Computed values

Formula	Symmetry	System	Theory	Remark	Result
fluorinated monoclinic ZrO2(-111), with 18.0 F per nm²	-	reaction Zr(acac)* + 3 F* → Zr vacancy + ZrF3(acac)(g) at a top Zr atom (originally bonded to 6 F; already out on the surface, 6.4 Å from its lattice site), in a rebuilt form of the surface, 1.33 nm² cell	rev-vdW-DF2//r2SCAN+rVV10	not checked against measurements; includes a rearrangement of the surface; the surface has many rebuilt forms, and lower ones may exist; the surface is metastable, as it has a lower form	desorption energy (E_des) of the etch product 2.63 eV
zincblende AlAs	F4̄3m, #216	silicon-oxygen pair (Si_Al–O_As), most favourable atomic arrangement for each defect charge	r²SCAN	not checked against measurements	lowest principal elastic dipole moment at charge 0 (positive sign: defect expands the lattice) -18.7 eV; middle principal value of the elastic dipole tensor Pij at q = 0 (positive = expands the crystal) -18.7 eV; largest principal value of the elastic dipole tensor in charge state 0 (positive for lattice expansion) 0.2 eV
GeH₄ + CF₃ → GeH₃ + CHF₃ (abstraction, gas phase)	-	-	ωB97X-D3(BJ)	-	length of the newly formed C–H bond in the second product 1.10 Å; second-product Mayer bond order for the newly created C–H bond 0.99; Hirshfeld (stockholder) charge on the second product's C atom 0.21 e
m-HfO₂	-	tungsten-calcium pair (W_Hf–Ca_Hf), charge -1, spin 1/2, about C1 symmetry, nucleus: O with 1 W at 1.91 Å, 1 Hf at 2.03 Å and 1 Ca at 2.22 Å, 1.91 Å from the atom with the most spin	DD-PBE0 on HSE06 geometries	-	isotropic hyperfine parameter a for ¹⁷O 1.85 MHz; ¹⁷O anisotropic HFCC A_aniso (A∥ = A_iso + 2A_aniso) -4.49 MHz; integrated spin magnetization in the atom's Voronoi volume 0.026 electrons
SiO₂	P4₁2₁2, #92	tetragonal α-cristobalite, [100] shear on (011) planes, relaxed in all other stresses	r²SCAN	not checked against measurements; in r2SCAN an instability sets in before the peak	shear strain (engineering) at peak stress 50.7 %
wurtzite ZnO	P63mc	Ir on Zn's site, net spin 1 μB at charge +2 and 2 μB at charge +1	r2SCAN + one-dimensional multiphonon theory with HSE06 coupling	from an extrapolated curve; such values missed their lab check badly, and real capture can be far faster	direct multiphonon electron capture cross-section at 300 K, charge state +2 3.6e-14 cm²
single Al adatom at a B-type step on Al(111) with Ti in every other edge site	-	-	PBEsol	the same calculation in r2SCAN+rVV10 missed its lab check on barriers; the added element's arrangement is assumed	step-edge diffusion barrier (hopping along the step's foot) 0.368 eV; hopping barrier for interlayer transport down the step, measured from the upper-edge site 0.387 eV; step-descent barrier by exchange, from the upper step edge 0.000 eV
TiSi₂	Cmcm, #63	vacancy-mediated rhodium diffusion, substituting for Si, with an Si vacancy partner, cell setting a < c < b	optB86b-vdW on r2SCAN geometries	not checked against measurements; activation energies built on it missed their lab check	barrier to migration parallel to the (010) plane 1.06 eV; upper bound on the 3D migration barrier 2.40 eV; E_saddle,max (solute hops) − E_min (solute–vacancy pair) 1.06 eV
rutile SnO₂	P4₂/mnm, #136	hydrogen-gallium pair (Hᵢ–Ga_Sn), charge +1, spin 1/2, about C1 symmetry, nucleus: Sn with 6 O at 2.00 to 2.18 Å, 2.18 Å from the atom with the most spin	HSE06	-	integrated spin magnetization in the atom's Voronoi volume -0.006 electrons; integrated s spin density inside the atomic PAW sphere -0.003 electrons; p-projected spin magnetization within the atom's PAW sphere -0.006 electrons; integrated d spin density inside the atomic PAW sphere -0.003 electrons; f-projected spin magnetization within the atom's PAW sphere 0.001 electrons
NH₂NH on the (111) surface of iridium precovered with 7.8 chlorine atoms per nm²	-	lateral cell area: 1.03 nm²	optB88-vdW//rev-vdW-DF2	the same calculation in rev-vdW-DF2 missed its lab check on clean surfaces; the search may have missed a lower arrangement of the layer	ΔE_form (ref. NH₃(g) and H₂(g)) 0.66 eV; change in E_ads with respect to the pristine surface (positive = less strongly bound) 0.25 eV
Cl grain boundary diffusion along the Σ9 (114)[11̄0] symmetric tilt boundary in fcc Rh	-	-	RPBE	the same calculation in r2SCAN missed its lab check; may depend on the cell's width	migration energy of the Cl interstitial or interstitialcy along [221̄] 2.17 eV
AlTi₂N	P6₃/mmc, #194	interstitial chromium (Crᵢ) diffusion	PBEsol on r2SCAN geometries	-	magnetic moment of Cr at the transition state 1.99 Bohr magnetons
rutile TiO2	P42/mnm	vacancy of Ti, net spin 0 μB at charge -2 and 1 μB at charge -3, in a metastable form at charge -3	DD-r2SCAN	one charge is never the lowest (negative U); depends on the cell's size; the host also self-traps holes; such values missed their lab check	free-to-bound emission linewidth at 0 K (hole capture in charge state -3) 0.57 eV
an extra He atom in amorphous Ru50Ta50	-	in one cell, at the most stable site, with nearby atoms Ta 1.98, Ta 2.13, Ta 2.56 Å away, without zero-point energy	PBEsol on rescaled r2SCAN geometries	not checked against measurements; a learned potential made the glass	Es at the lowest-energy site per atom, relative to gas-phase He 2.31 eV
3C-SiC	F4̄3m, #216	vanadium substituting for carbon, +1 charge state with 2 unpaired electrons, V displaced to an interstitial-like position next to a vacancy	HSE06	-	on-site force constant of V along the softest direction 12.3 eV/Å²; on-site force constant of V along the intermediate principal axis 29.3 eV/Å²; on-site force constant of V along the stiffest direction 31.4 eV/Å²
bare TaC(100)	-	etch step NF3(g) → F (on 1 Ta) + NF2 (on 1 Ta) (NF3 breaking its N-F bond), 1.29 nm² cell	r2SCAN+rVV10	not checked against measurements	initial-state adsorption energy E_ads (negative values indicate binding) -0.52 eV; reaction energy referenced to the separated reactants -4.45 eV
GaInZnO₄	R3m, #160	iridium substituting for indium (Ir_In), ordered structure, neutral defects at 1 × 10²⁰ cm⁻³, 300 K, RTA	PBEsol (partly with r2SCAN force constants) + T-matrix and Boltzmann transport	the same calculation in r2SCAN missed its lab check; the real, disordered material conducts heat much less well	50% accumulation frequency of the lattice thermal conductivity 1.7 THz; phonon MFP Λ at κ_cum/κL = 50% 160 nm
reaction Ni(acac)2* → Ni(CH3C(O)CHC(CH2)O)(acac)* + H* on Al-terminated Ni2Al3(10-11)	-	acac: acetylacetonate	harmonic transition-state theory on rev-vdW-DF2	this method missed its lab check on barriers	log10 of the forward rate constant in s⁻¹ at 200 °C 4.7; log10 of the forward rate constant in s⁻¹ at 300 °C 6.0; log10 of the forward rate constant in s⁻¹ at 400 °C 7.0; common logarithm of the rate constant of the back reaction in s⁻¹ per site, at 300 °C and unit coverages 4.6; log10 γ at 300 °C, γ = reaction probability per gas-surface collision 0.0
rock salt GaN with P on 2.08% of the anion sites	-	stress-free, Ga48PN47 cell	PBEsol	not checked against measurements	a-axis lattice parameter 4.243 Å
amorphous In-Ga-Zn oxide (In:Ga:Zn = 2:1:2)	-	O atom (bonded to 1 In, 1 Ga and 2 Zn; 3.70 Å from the defect) at interstitial H (charge +1; as a hydroxyl; nearest metals Zn at 2.5 Å, In at 2.7 Å, Zn at 2.7 Å, In at 2.8 Å and In at 3.5 Å)	r²SCAN	not checked against measurements; a learned potential made the glass; includes a lasting rearrangement of the glass; without the cell's charged background, about 0.2 eV higher per unit of positive charge; with the core hole its sign may differ	initial-state oxygen 1s core-electron binding energy minus its mean value in the film without defects 0.36 eV; initial-state ΔBE(O 1s) vs. the same atom without the defect -0.06 eV
β-Si3N4(10-10) with 4.5 NH2 and 4.5 NH per nm²	-	etch step (*N)3Si(NH2) + HCl(g) → (*N)3SiCl + NH3(g) (HCl replacing NH2), 1.32 nm² cell	HSE06-D3(BJ)//r2SCAN+rVV10 with a CCSD(T) cluster correction	r2SCAN+rVV10 missed its lab check on barriers; a higher saddle may lie on the way; a lower path may exist; the saddle covers only a later part of the step; the saddle covers only part of the step	E(TS) − E(adsorbed products) 0.72 eV
GaN(101̄0) with each surface Ga terminated by one F and each surface N by one H	-	etch step *NH + HI(g) → I (on 1 Ga) + *NH-H (HI splitting its H-I bond), 0.99 nm² slab model	HSE06-D3(BJ)//r2SCAN+rVV10	not checked against measurements	binding energy of the reactant to the surface (negative if bound) -0.55 eV; ΔE_rxn from isolated reactants to product 0.80 eV
Cd₂Cu₉Ca	P4/mbm, #127	r2SCAN-optimized geometry	PBEsol + Boltzmann transport with a constant mean free path	not checked against measurements	[ρ(B) − ρ(0)]/ρ(0) (orbital, B ⊥ J, mean of three axes, Bλ = 100 T nm) 9.2 %; [ρ(B) − ρ(0)]/ρ(0) (orbital, B ⊥ J, mean of three axes, Bλ = 1000 T nm) 120 %; longitudinal orbital MR ratio [ρ(B) − ρ(0)]/ρ(0) at Bℓ = 100 T nm, three-axis mean 5.1 %; longitudinal orbital MR ratio [ρ(B) − ρ(0)]/ρ(0) at Bℓ = 1000 T nm, three-axis mean 48 %
β-Ga₂O₃	C2/m, #12	lithium-aluminum pair (Li_Ga–Al_Ga), charge +1, spin 3/2, on the Ga site with 4 O at a mean 1.84 Å and the Ga site with 6 O at a mean 2.00 Å, about C1 symmetry, nucleus: O with 3 Ga at 1.85 to 2.01 Å, 4.93 Å from the atom with the most spin	HSE06	the ground state is unsure	p-projected spin magnetization within the atom's PAW sphere 0.125 electrons